Computed values

With r2SCAN on HSE06 geometries, we obtain for Pd on Ti's site in tetragonal SrTiO3 in I4/mcm (charge -2, spin 1, about Ci symmetry, nucleus: O with 1 Ti at 1.80 Å, 1 Pd at 2.12 Å and 4 Sr at 2.64 to 2.89 Å, 2.12 Å from the atom with the most spin, mean of 6 alike) (remark: some of the distortion may be the host's own; in a test radical the isotropic part was over 25% off the all-electron value) an isotropic ¹⁷O HFCC of -44.0 MHz and an axial component of the ¹⁷O hyperfine tensor, (A∥ − A_iso)/2 of -6.91 MHz.

With PBE0-D3(BJ)//ωB97X-D3(BJ), we obtain for the gas-phase protolysis Ru(CH3)Cp(CO)2 + CH3CH2OH → Ru(CH3CH2O)Cp(CO)2 + CH4 (remark: the same calculation in ωB97M-V missed its lab check on transition metals' reaction enthalpies) a reaction enthalpy ΔHr (298 K) of 7.9 kJ/mol.

Calculations on the second transition state of water attack on the SiO2 model cluster Si(OSiH3)(OH)2-OSiH3 in aqueous solution (Si–O cleavage pathway) (1 further explicit water, in pure water, associative path; at this point: Si-O breaks) with ωB97M-V/SMD//B3LYP-D4 yield a Wiberg index of the scissile Si–O bond to the leaving group of 0.22, a charge of the central Si in Knizia's intrinsic atomic orbital scheme of 1.90 e and an IAO partial charge of the leaving oxygen atom of -0.86 e.

With HSE06 ΔSCF on r2SCAN+rVV10 geometries, we obtain for an O atom (in C8H21HfN2O2; bonded to C and Hf) of the adsorbed product of the step O-Hf(NEtMe)3* + glycol → O-Hf(NEtMe)2(OCH2CH2OH)* + HNEtMe (earlier: Hf(NEtMe)4 binds at O-H and loses NEtMe as HNEtMe) on α-cristobalite SiO2(101) surface with 4.9 single silanol groups per nm² (θ = 0.61 nm⁻²) (remark: not checked against measurements; the product may have lower forms) a core-level O 1s binding-energy shift (relative to O bonded to H and C in gaseous glycol, a mean over 2 such atoms) of -1.98 eV.